Task: estimate the r²SCAN result for SrH(OH) (space group P4/nmm).
Answer: net moment 0.0 μB/atom

Task: estimate the GGA-PBEsol result for ordered V3W1.5Mo0.5 (space group P2_1/m).
Answer: net moment 0.0 μB/atom

Q: What does r²SCAN give for Hf2O (space group Pnnm)?
A: The net moment is 0.0 μB/atom.

Q: What does r²SCANh give for AgSbTe (space group Pnma)?
A: The net moment is 0.0 μB/atom.

Task: estimate the r²SCAN result for Lu6WO12 (space group R-3).
Answer: net moment 0.0 μB/atom

Q: What does r²SCAN give for Mn5Ga6 (space group C2/m)?
A: The net moment is 0.0 μB/atom.

Task: estimate the r²SCAN result for BaTe2 (space group I4/mcm).
Answer: net moment 0.0 μB/atom

Q: What does r²SCAN+rVV10 give for AlSiCN (space group P3m1)?
A: The net moment is 0.0 μB/atom.

Q: What does r²SCAN+rVV10 give for Sc2Se2S (space group Fddd)?
A: The net moment is 0.0 μB/atom.

Q: What does r²SCAN give for two-layer pseudowollastonite (CaSiO3) (space group C2/c)?
A: The net moment is 0.0 μB/atom.

Task: estimate the r²SCAN+rVV10 result for ilmenite-type LiAsO3 (space group R-3).
Answer: net moment 0.0 μB/atom

Task: estimate the r²SCANh result for Ba2CoReO6 (space group Fm-3m).
Answer: net moment 0.0 μB/atom

Task: estimate the r²SCAN result for Hf2TiO6 (space group Pbcn).
Answer: net moment 0.0 μB/atom

Task: estimate the r²SCAN+rVV10 result for ordered PbTe0.5S0.5 (space group R-3m).
Answer: net moment 0.0 μB/atom

Q: What does r²SCAN give for La8Ge5Se (space group I-4)?
A: The net moment is 0.0 μB/atom.

Task: estimate the r²SCAN+rVV10 result for ZrS2Br2 (space group C2/m).
Answer: net moment 0.0 μB/atom

Q: What does HSE give for NiWO4 (space group P2/c)?
A: The net moment is 0.0 μB/atom.

Q: What does r²SCAN give for OsB (space group P-6m2)?
A: The net moment is 0.0 μB/atom.

Q: What does r²SCAN give for double perovskite Ba2NiMoO6?
A: The net moment is 0.0 μB/atom.

Task: estimate the r²SCAN result for FeNi7 (space group P4/mmm).
Answer: net moment 1.0 μB/atom

Task: estimate the r²SCAN result for Ca2H3Cl (space group P-3m1).
Answer: net moment 0.0 μB/atom

Q: What does r²SCAN give for Ti4MoC5 (space group I4/m)?
A: The net moment is 0.0 μB/atom.

Task: estimate the r²SCAN+rVV10 result for Al2GeTe (space group I-42d).
Answer: net moment 0.0 μB/atom

Q: What does r²SCAN give for Sr3Sc2O6 (space group I4/mmm)?
A: The net moment is 0.0 μB/atom.

Q: What does r²SCAN+rVV10 give for ordered Hf0.5Zr0.5O2 (space group P-1)?
A: The net moment is 0.0 μB/atom.

When Cu2MnIn (Fm-3m) is measured, the saturation moment per atom is 0.988 μB (Heusler, 0 K).
Task: estimate the r²SCAN result for Cu2MnIn (space group Fm-3m).
Answer: net moment 1.0 μB/atom

Q: What does r²SCAN give for Rb3YF6 (space group I4/mmm)?
A: The net moment is 0.0 μB/atom.

Task: estimate the r²SCAN+U result for Mg3MnO4 (space group Cmmm).
Answer: net moment 0.0 μB/atom

Q: What does r²SCAN+rVV10 give for AsTe (space group Fm-3m)?
A: The net moment is 0.0 μB/atom.

Q: What does r²SCAN give for delafossite AgAlO2 (space group R-3m)?
A: The net moment is 0.0 μB/atom.

Task: estimate the revTPSS result for Fe5CoGa2 (space group P-4m2) (remark: the magnetic order is undecided).
Answer: net moment 1.4 μB/atom

Task: estimate the r²SCAN result for NbRuB3 (space group Cmcm).
Answer: net moment 0.0 μB/atom